Calculated properties

r2SCAN+rVV10 gives C2H7I3N2O2 in P21/c a n(C 2p) per atom summed over filled states of 2.0, a normalized first moment of the occupied C 2p projected density of states about the VBM of -7.06 eV, a n(H 1s) per atom summed over filled states of 0.5, a normalized first moment of the occupied H 1s projected density of states about the VBM of -7.97 eV, a n(O 2p) per atom summed over filled states of 4.6 and a normalized first moment of the occupied O 2p projected density of states about the VBM of -4.37 eV. r2SCAN predicts that orthorhombic Zn5Mg7Ca in Imm2, No. 44 has a n(Zn 3d) per atom summed over filled states of 10 and a band center ε_3d − EF of occupied Zn states of -7.57 eV.